[r2SCAN + Boltzmann transport with electron-phonon scattering] half-Heusler BiCuMg [F-43m] (remark: this method missed its lab check): resistivity due to electron-phonon scattering at 295 K = 17.5 μΩ·cm, EMFP at 295 K (ρλ product / phonon-limited resistivity) = 20.2 nm